Calculated properties

hexagonal NbSi$_2$ (space group P6$_2$22), ruthenium at the silicon position by RPBE on r2SCAN geometries (remark: not checked against measurements) → dissolution energy of Ru with elemental bulk Ru and Si as reference states 1.75 eV